Calculated properties

We ran r2SCAN + SOC on intermetallic La2CoIn (space group #123) and found that its magnetic anisotropy constant is -0.26 MJ/m³ and its magnetic anisotropy energy is -0.18 meV per magnetic atom. We ran r2SCAN+rVV10 on Rb2OsCl5F (space group #107) and found that its field gradient Vzz (Os) is 27.8 ×10²¹ V/m² and its field gradient's asymmetry (Os) is 0.00. We ran r2SCAN + SOC on BaFe2P2 (barium iron phosphide) (space group #139) and found that its magnetic anisotropy constant is 0.079 MJ/m³ and its magnetic anisotropy energy is 0.024 meV per magnetic atom. We ran r2SCAN+rVV10 and r2SCAN on Cd3Se2S (space group #9) and found that its hole polaron mass is 0.91 m_e.